Simulation summary

Formula  Space group  Case  Method  Result  measured
In6Ni4Ca  I-42m  -  DFT (r2SCAN)  crystal density 7.57 g/cc; formation energy with respect to competing phases 20 meV/atom; cohesive energy per atom 3.48 eV per atom; Fermi-level density of states 0.49 per eV per atom  -
MnMgN2  Pna21  nonmagnetic calculation  DFT (r2SCAN)  crystal density 4.00 g/cc; cohesive energy per atom 4.12 eV per atom; Fermi-level density of states 0.521 per eV per atom  -
Ti4NbN4  I4/m  -  DFT (r2SCAN)  crystal density 5.89 g/cc; formation energy with respect to competing phases 31 meV/atom; cohesive energy per atom 6.63 eV per atom; Fermi-level density of states 0.43 per eV per atom  -
ordered Cd0.8Zn0.2S  I-4  -  r2SCAN+rVV10  crystal density 4.72 g/cc; formation energy with respect to competing phases 6 meV/atom; cohesive energy per atom 3.06 eV per atom  -
Ga2SnBi2  C2/m  -  r2SCAN+rVV10  crystal density 8.43 g/cc; formation energy with respect to competing phases 148 meV/atom; cohesive energy per atom 2.78 eV per atom; Fermi-level density of states 0.45 per eV per atom  -
MnF6  P-1  -  r2SCAN+U  crystal density 3.30 g/cc; formation energy with respect to competing phases 157 meV/atom  -
TlSe-type In0.5Ga0.5Se  -  -  DFT (r2SCAN)  crystal density 5.45 g/cc; formation energy with respect to competing phases 100 meV/atom; cohesive energy per atom 3.16 eV per atom; Fermi-level density of states 0.02 per eV per atom  -
Ir2La5  C2/c  -  DFT (r2SCAN)  crystal density 8.36 g/cc; formation energy with respect to competing phases -2 meV/atom; cohesive energy per atom 5.45 eV per atom; Fermi-level density of states 1.02 per eV per atom  -
NiTaB2  Pnma  -  DFT (r2SCAN)  crystal density 11.46 g/cc; formation energy with respect to competing phases -49 meV/atom; cohesive energy per atom 6.92 eV per atom; Fermi-level density of states 0.21 per eV per atom  NiTaB2 (phase not stated): density 10.1 g/cm³
Ti2Hf2C3  C2/m  -  DFT (r2SCAN)  crystal density 8.91 g/cc; formation energy with respect to competing phases 13 meV/atom; cohesive energy per atom 7.38 eV per atom; Fermi-level density of states 0.34 per eV per atom  -
LiSi2P3  Cc  -  LAK  crystal density 2.26 g/cc; formation energy with respect to competing phases -12 meV/atom  -
LiSiB  F-43m  -  DFT (r2SCAN)  crystal density 2.45 g/cc; formation energy with respect to competing phases 38 meV/atom; cohesive energy per atom 4.32 eV per atom  -
AlHf2Si  Amm2  -  DFT (r2SCAN)  crystal density 9.52 g/cc; formation energy with respect to competing phases 51 meV/atom; cohesive energy per atom 5.91 eV per atom; Fermi-level density of states 0.47 per eV per atom  -
Ba2Ag2O5  Pna21  -  r2SCAN+U+rVV10  crystal density 5.98 g/cc; formation energy with respect to competing phases 58 meV/atom  -
Sn2InSb  I-42d  -  MS2  crystal density 5.43 g/cc; Fermi-level density of states 0.07 per eV per atom  -
MoLaO3  Pnma  -  r2SCAN+U  crystal density 6.98 g/cc; formation energy with respect to competing phases -73 meV/atom  -
Fe13Zn3  Amm2  -  DFT (r2SCAN)  crystal density 7.93 g/cc; formation energy with respect to competing phases 26 meV/atom; cohesive energy per atom 4.05 eV per atom; Fermi-level density of states 0.61 per eV per atom  -
strontium nitride chloride  R-3m  -  DFT (r2SCAN)  crystal density 4.05 g/cc; formation energy with respect to competing phases -95 meV/atom; cohesive energy per atom 4.10 eV per atom  -
TiMn3Cu2S8  R-3m  -  DFT (r2SCAN)  crystal density 4.03 g/cc; formation energy with respect to competing phases 5 meV/atom; cohesive energy per atom 4.20 eV per atom; Fermi-level density of states 0.39 per eV per atom  -
sodium yttrium bromide  P21/c  -  r2SCAN+rVV10  crystal density 3.70 g/cc; formation energy with respect to competing phases 7 meV/atom; cohesive energy per atom 3.59 eV per atom  -
Ni4NaP3  P4/mmm  -  DFT (r2SCAN)  crystal density 5.69 g/cc; formation energy with respect to competing phases 2 meV/atom; cohesive energy per atom 4.29 eV per atom; Fermi-level density of states 0.58 per eV per atom  -
sodium yttrium oxide  C2/c  -  DFT (r2SCAN)  crystal density 4.40 g/cc; formation energy with respect to competing phases -124 meV/atom; cohesive energy per atom 5.77 eV per atom  -
In2SnTe  I-42d  -  r2SCAN+rVV10  crystal density 5.51 g/cc; formation energy with respect to competing phases 21 meV/atom; cohesive energy per atom 3.02 eV per atom  -
SbB3O6  C2  -  DFT (r2SCAN)  crystal density 3.76 g/cc; formation energy with respect to competing phases -26 meV/atom; cohesive energy per atom 6.10 eV per atom  -
Sn5Se7  C2/m  -  r2SCAN+rVV10  crystal density 5.94 g/cc; formation energy with respect to competing phases 28 meV/atom; cohesive energy per atom 3.45 eV per atom; Fermi-level density of states 0.19 per eV per atom  -
ZrCd7  Fm-3m  -  DFT (r2SCAN)  crystal density 8.42 g/cc; formation energy with respect to competing phases 52 meV/atom; cohesive energy per atom 1.68 eV per atom; Fermi-level density of states 0.50 per eV per atom  -
monoclinic vanadium sesquioxide  -  -  r2SCAN+U  crystal density 4.91 g/cc; formation energy with respect to competing phases -47 meV/atom  V2O3 (corundum, R-3c): density 4.87 g/cm³ (given as specific gravity)
Rb2K(CO3)F  C2  -  DFT (r2SCAN)  crystal density 3.36 g/cc; formation energy with respect to competing phases 10 meV/atom; cohesive energy per atom 4.56 eV per atom  -
weberite-type calcium pyroantimonate  -  -  DFT (r2SCAN)  crystal density 5.17 g/cc; formation energy with respect to competing phases -81 meV/atom; cohesive energy per atom 5.01 eV per atom  -
Sn3NaK3Se8  P4/nbm  -  r2SCAN+rVV10  crystal density 4.17 g/cc; formation energy with respect to competing phases -1 meV/atom; cohesive energy per atom 3.32 eV per atom  Sn3NaK3Se8 (tetragonal): density 4.155 g/cm³ (X-ray density)
CrRh6Zn5  Cmmm  -  DFT (r2SCAN)  crystal density 10.35 g/cc; formation energy with respect to competing phases 2 meV/atom; cohesive energy per atom 4.03 eV per atom; Fermi-level density of states 0.46 per eV per atom  -
Y3InN2  P63/mmc  -  DFT (r2SCAN)  crystal density 5.98 g/cc; formation energy with respect to competing phases 49 meV/atom; cohesive energy per atom 5.53 eV per atom; Fermi-level density of states 0.32 per eV per atom  -